Computed values

Formula, Case, Method, Remark, Result
(001)-oriented ferroelectric PbTiO3 film (P4mm) sandwiched between short-circuited nickel-terminated NiAl(001) electrodes, "17 cation planes thick, ending in TiO2, CsCl-type NiAl strained to fit the film, abrupt single-domain model, at the interface that the polarization points away from", r2SCAN+rVV10, not checked against measurements, "interfacial O–Ni contact density (O in the film, Ni in the electrode) 13.3 per nm²; closest O(film)···Ni(electrode) contact 1.89 Å; average O(film)–Ni(electrode) contact distance 1.89 Å; interfacial Ti–Ni contact density (Ti in the film, Ni in the electrode) 26.6 per nm²; closest Ti(film)···Ni(electrode) contact 2.91 Å; average Ti(film)–Ni(electrode) contact distance 2.91 Å"
amorphous SiO2 bearing 4.1 OH groups per square nanometer, "C atom (in C3H9HfNO; bonded to 2 H, N and C) of the adsorbed product of the step (O)2Hf(NEtMe)2* + H2O → (O)2Hf(NEtMe)(OH)* + HNEtMe (earlier: Hf(NEtMe)4 binds at O-H and loses NEtMe as HNEtMe, then the grafted group loses NEtMe as HNEtMe to another O-H), adsorbed at a surface density of 0.69 × 10¹⁴ per cm²", r2SCAN on r2SCAN+rVV10 geometries, "one small patch, and a learned potential made the glass; the surface is metastable, as it has a lower form; the product may have lower forms", "Bader effective charge of carbon in the ground state 0.38 e; net Bader charge of the core-ionized carbon atom, core-hole charge included -0.75 e; ΔN_Bader of the adsorbate (core-hole state minus ground state, overestimates charge transfer) 0.10"
baddeleyite-type hafnium dioxide, "hafnium-site vanadium, μ_tot(q = 0) = 1 μB, μ_tot(q = -1) = 2 μB", HSE06 + one-dimensional multiphonon theory, "from an extrapolated curve; depends on where the coupling is taken; such values missed their lab check badly, and real capture can be far faster", "direct multiphonon electron capture cross-section at 300 K, charge state 0 1.1e-22 cm²; direct multiphonon electron capture cross-section at 150 K, charge state 0 1.3e-23 cm²; direct multiphonon electron capture cross-section at 450 K, charge state 0 1.4e-21 cm²; electron trapping coefficient at 300 K via direct multiphonon emission, trap charge state 0 prior to capture 1e-15 cm³/s; activation energy of the electron capture cross-section near 300 K, charge state 0 0.14 eV"
amorphous In-Ga-Zn oxide (In:Ga:Zn = 1:3:6), "Zn atom (bonded to 4 O; 3.89 Å from the defect) at an O vacancy (charge +2; the missing O was bonded to 1 In, 1 Ga and 1 Zn; nearest metals Ga at 2.3 Å, Zn at 2.4 Å, In at 2.5 Å, Ga at 2.7 Å and Zn at 3.2 Å)", r²SCAN, such values missed their lab check; a learned potential made the glass, ⁶⁷Zn quadrupolar coupling constant C_Q 13.0 MHz; asymmetry parameter η of the electric field gradient tensor 0.38
β-Si3N4(0001) with 6.0 OH and 6.0 NH per nm², "C atom (in C6H18HfN3; bonded to 3 H and N; one of 6 alike) of the adsorbed product of the step O-H* + Hf(NMe2)4 → O-Hf(NMe2)3* + HNMe2, coverage 0.67 per nm²", r2SCAN on r2SCAN+rVV10 geometries, "the surface is metastable, as it has a lower form; the product may have lower forms", "Bader effective charge of carbon in the ground state 0.43 e; net Bader charge of the core-ionized carbon atom, core-hole charge included -0.74 e; ΔN_Bader of the adsorbate (core-hole state minus ground state, overestimates charge transfer) 0.07; spread of initial-state C 1s binding-energy shifts over like sites (maximum minus minimum) 0.35 eV"
otherwise H-covered 4H-SiC(0001), "reaction BH3(g) → BH2* + H* (dissociative adsorption) at two neighbouring top atoms (bare Si and bare Si), 0.98 nm² cell", HSE06-D3(BJ)//r2SCAN+rVV10, not checked against measurements; its electronic state is in doubt, product energy referenced to the separated reactants -3.09 eV
an O vacancy near the interface of amorphous HfO2 on amorphous InGaZnO4, "5.2 Å into the amorphous InGaZnO4 from interface 2, at a site bonded to 1 Ga + 2 In", TASK, one site in one model; shallow levels aren't counted; includes a wider rearrangement of the stack; a lower structure may be missing, stable charge state at the a-InGaZnO4 VBM 2 e; stable defect charge for the Fermi level at the bottom of the conduction band of amorphous InGaZnO4 0.00 e
bare Ru(0001), "reaction Hf(NEtMe)4 → C12H31HfN4* + H* (by C-H scission; Hf(NEtMe)4 = tetrakis(ethylmethylamido)hafnium) at a full inhibitor layer of acetic acid (bound by AcOH → C2H3O2* + ½ H2; 7.6 per nm²), 1.57 nm² cell, gas at 10 Pa", transition-state theory on rev-vdW-DF2//r2SCAN+rVV10, "not checked against measurements; from a constrained structure, not a true saddle; the final products' energy is unknown; the inhibitors move aside, over an unknown barrier; with estimated vibrations", "common logarithm of the net per-site reaction rate in s⁻¹ at 150 °C, competition from other reactions ignored -45.0; common logarithm of the net per-site reaction rate in s⁻¹ at 250 °C, competition from other reactions ignored -37.7; common logarithm of the net per-site reaction rate in s⁻¹ at 350 °C, competition from other reactions ignored -32.7"
electron-induced ion-pair dissociation of gaseous H2S2 into SH⁺ and SH⁻, parent molecule: disulfane, CCSD(T)//ωB97X-D3(BJ), not checked against measurements, 0 K thermochemical threshold energy 10.71 eV
HCl(ads) on NiSi(111) with Ni/Si termination, -, rev-vdW-DF2, this method missed its lab check on binding energies, "harmonic-oscillator adsorption free energy at 10 Pa, 200 °C 0.69 eV; harmonic-oscillator adsorption free energy at 10 Pa, 300 °C 0.89 eV; harmonic-oscillator adsorption free energy at 10 Pa, 400 °C 1.08 eV"
rutile cell of 8 TiO2 formula units in which tin replaces 1 of the titanium atoms, "(101)-oriented film fully strained on IrO2, P-1 symmetry, axes of the ideal rutile cell, monodomain at 0 K and fixed strain", DFT-LDA, the same calculation in r2SCAN+rVV10 missed its lab check; for one orientation of the dopants; undoped rutile TiO2 comes out much too soft, average static dielectric constant 224; zero-frequency dielectric constant for E ⊥ film plane 251; static ε_r (E ∥ a) 324; total (electronic + ionic) dielectric constant along b 192; c-axis static dielectric constant 157
an isolated pair of neutral Ru atoms, "lowest electronic state found, head-on collision, by centre-of-mass energy", scalar-relativistic ωB97M-V, not checked against measurements, minimum internuclear distance at a collision energy of 1000 eV 0.686 Å; minimum internuclear distance at a collision energy of 3000 eV 0.4875 Å
SnF2I⁻ + F dissociation channel of electron attachment to an isolated SnF3I molecule, -, CCSD(T)//ωB97X-D3(BJ), not checked against measurements, 0 K thermochemical threshold energy 0.61 eV
monoclinic HfO2(010) between TiN(001) electrodes with 3.7 more O per nm², O atom (bonded to 3 Hf at 2.00 to 2.08 Å; 3.1 Å from the defect's centre; 4.4 Å into the monoclinic HfO2(010) from the electrode's outer plane) at interstitial O (1.7 Å into the monoclinic HfO2(010) from the electrode's outer plane) in a stack, PBEsol ΔSCF on r2SCAN geometries, atoms' shifts narrowly missed their lab check; one small model of the interface; includes a wider rearrangement of the stack; the shift's zero is unsure by a few tenths of an eV, "O 1s core-level shift relative to the mean binding energy 3 to 5.5 Å from the metal in defect-free monoclinic HfO2(010) -0.11 eV; O 1s core-level shift in the initial-state approximation, referenced to the average over sites 3–5.5 Å from the metal in defect-free m-HfO2(010) -0.15 eV; screening part of the O 1s XPS chemical shift, measured from the mean line position 3–5.5 Å away from the metal in (010)-oriented monoclinic HfO2 with the defect absent 0.04 eV"
gaseous TiFCl2, name: dichlorofluorotitanium, B2GP-PLYP-D3(BJ)//ωB97X-D3(BJ), not checked against measurements, adiabatic ionisation energy 8.99 eV; vertical electron affinity EA_v 1.33 eV; EA_ad 1.72 eV; anion VDE 2.16 eV
gas-phase dissociation Ti(OMe)2⁻ → Ti(OMe)⁻ + OCH3, -, ωB97M-V//ωB97X-D3(BJ), not checked against measurements, dissociation energy (T = 0 K) 4.69 eV